DFT results

crystal; symmetry; case; functional; remark; result
Pt3Ge (platinum germanide); #140; r2SCAN structure; r²SCAN+SOC + Boltzmann transport with a constant mean free path; "the same calculation in r2SCAN missed its lab check; the lattice has imaginary phonons at 295 K in one or more functionals"; "low-field ordinary Hall constant at 295 K for a field applied along the a direction (positive if hole-like) 42.9 ×10⁻¹⁰ m³/C; weak-field ordinary Hall constant at 295 K for a c-axis field (positive if hole-like) 21.5 ×10⁻¹⁰ m³/C; direction-averaged ordinary low-field Hall coefficient R_H at 295 K (negative for electrons) 35.8 ×10⁻¹⁰ m³/C"
Ru interstitial in a-Hf2Si2O5N2; -; charge -1, Fermi level at mid-gap, mean over cells' lowest sites; DD-PBE0 on r²SCAN geometries; "not checked against measurements; a learned potential made the glass"; incorporation energy relative to an isolated Ru atom -1.84 eV
the gas-phase dissociative electron attachment e⁻ + GeMeBr → GeMe + Br⁻; -; -; B2GP-PLYP-D3(BJ)//ωB97X-D3(BJ); not checked against measurements; thermochemical threshold E_th(0 K) 0.34 eV
Ir(111)-(2×2) with 0.25 ML of O in fcc sites; -; "C atom (in C6H5CoO; bonded to O and Co, and to 3 Ir of the surface) of reacted CoCp(CO)2 (split into C6H5CoO (on Ir) and CO (on Ir)), coverage 0.98 per nm²"; r²SCAN+rVV10; other products may be lower; "r(C-O) 1.24 angstrom; r(C-Co) 1.80 angstrom; shortest C–Ir_surf bond distance 2.09 angstrom; distance from C to the farthest surface Ir atom bonded to it 2.40 angstrom; z − z(top heavy atom of the adsorbate-free surface) 0.4 angstrom"
a-In–Ga–Zn–O with cation ratio In:Ga:Zn = 4:1:1; -; "Zn atom (bonded to 5 O; to 6 O without the defect; 2.43 Å from the defect) at an O vacancy (charge +2; the missing O was bonded to 2 In and 2 Zn; nearest metals In at 2.0 Å, Zn at 2.4 Å, In at 2.7 Å, Zn at 2.8 Å and In at 3.4 Å)"; HSE06 on r²SCAN geometries; "such values missed their lab check; a learned potential made the glass; includes a lasting rearrangement of the glass"; ⁶⁷Zn quadrupole coupling C_Q (eQV_zz/h) 20.8 MHz
gas-phase reaction Co(MeCp)(C4H6) → Co(C4H6) + MeCp; -; C4H6: butadiene; CCSD(T)//PBE0-D3(BJ); "not checked against measurements; a ground state's spin is unsure; a large T1 diagnostic"; bond dissociation energy at 298 K (as an enthalpy) 473.8 kJ/mol
germanium (Ge); -; vacancy–O defect pair (V(Ge)–O(i)), in its lowest form at each charge; DD-r²SCAN; -; "relaxation volume in charge state -2 with the Fermi level at the valence band maximum -7.7 Å^3; ΔV_rel (q = -2, E_F = E_C) -23.2 Å^3; min. slope of formation energy vs. (001) biaxial tensile strain across orientational variants of the defect, q = -2, E_F = VBM -3 meV/%; largest (most positive) strain derivative of the formation energy among defect orientations, (001) biaxial tension, charge state -2, Fermi level at the valence band maximum 145 meV/%; strain derivative of the defect formation energy for uniaxial stress along [110] (tensile strain positive), charge state -2, E_F at the VBM, minimum over defect orientations -4 meV/%; maximum strain derivative of the defect formation energy over orientations, uniaxial tension along [110], charge state -2, Fermi level at the VBM 147 meV/%"
(Sc + Sb)-doped rutile TiO2 (8-f.u. cell, Ti sites substituted with 2 Sc and 2 Sb); -; lowest arrangement found, stress-free, space group C2/m, the ideal rutile cell's axes a ≤ b; r²SCAN+rVV10; not checked against measurements; "a-axis length 4.659 angstrom; lattice parameter b 4.659 angstrom; lattice parameter c 3.058 angstrom; formula-unit volume 33.18 Å^3; largest deviation of α, β or γ from 90° 1.5 degrees"
a-InGaZnO4 at a low density of 5.53 g/cm³; -; "In atom (bonded to 5 O; 3.16 Å from the defect) at an O vacancy holding two H (charge +2; as one H on metal and a hydroxyl; the missing O was bonded to 3 In and 1 Ga; nearest metals Ga at 1.9 Å, In at 2.3 Å, In at 2.4 Å, In at 2.6 Å and In at 3.5 Å)"; r2SCAN meta-GGA; "not checked against measurements; a learned potential made the glass; includes a lasting rearrangement of the glass; without the cell's charged background, about 0.2 eV higher per unit of positive charge; with the core hole its sign may differ"; "initial-state In 1s core-level binding energy shift relative to the In average in the defect-free film 0.09 eV; change in the atom's initial-state In 1s binding energy on introducing the defect 0.15 eV"
bare Ru(0001); -; "RuO4 adsorbed on a full inhibitor layer of hexafluoroacetylacetone (enol) (bound by Hhfac → C5HO2F6* + ½ H2; 2.5 per nm²), 1.57 nm² cell, gas at 10 Pa"; transition-state theory on optB88-vdW//r²SCAN+rVV10; "not checked against measurements; it binds more strongly between the inhibitors; with estimated vibrations"; log10 θ_eq of the intact molecule at 250 °C, neglecting reactions -8.6
an antiparallel bilayer of SnSe2 in AbC CbA stacking; -; at -4% biaxial strain, sites lettered from the bottom, anions in capitals; r²SCAN+rVV10; not checked against measurements; "total energy minus that of the AbC AcB-stacked structure 72.17 meV per unit cell; interlayer distance between facing atomic planes 3.864 angstrom"
Ru2Al3; I4/mmm; antisite disorder, long-range order parameter 0.00, where 1 is ordered and 0 random; DFT (PBEsol); "the lattice partly rebuilt itself on relaxing; a cell changed shape, which a film might not allow"; "typical spacing from one ruthenium atom to the closest other ruthenium atom 2.70 angstrom; typical nearest-neighbor distance from Ru to Al 2.50 angstrom; typical spacing from one aluminum atom to the closest other aluminum atom 2.63 angstrom"